| crystal | symmetry | system | theory | remark | result |
|---|---|---|---|---|---|
| Ca1 P2 S6 | C2/c, No. 15 | - | DFT (r2SCAN) | - | max. polar LO freq. 660 cm-1 |
| ordered In₀.₇₅Al₀.₂₅Sb | P4̄3m, No. 215 | - | r²SCAN with spin–orbit coupling | The undoped crystal's own electrons and holes change the coefficient by 10 μV/K or more up to 10¹⁸ per cm³ at 600 K and up to 10¹⁹ at 900 K, and the second set's often at heavier doping and lower temperature too. Those values, of which some even have their sign reversed, hang on the gap, and on giving electrons and holes the same relaxation time. r2SCAN usually makes a gap too narrow. HSE06 gives these bands a gap of 0.60 eV | 300 K thermoelectric power (TEP) without doping -513 uV/K; 600 K thermoelectric power (TEP) without doping -250 uV/K; 900 K thermoelectric power (TEP) without doping -186 uV/K |
| Rh1 Sn1 Te1 | P2₁/c, No. 14 | - | DFT (r2SCAN) | - | phonon free energy at 50 K 27 meV per atom; phonon free energy at 100 K 22 meV per atom; phonon free energy at 200 K 2 meV per atom; phonon free energy at 298 K -31 meV per atom; phonon free energy at 600 K -173 meV per atom; phonon free energy at 1000 K -421 meV per atom |
| Ba1 Ge3 O9 Sr2 | P1̄, No. 2 | evaluated at temperature T = 300 K | DFT (r2SCAN) | - | frequency below which phonons contribute 50% of κL in 100 nm grains 50 cm-1; frequency below which phonons contribute 90% of κL in 100 nm grains 200 cm-1 |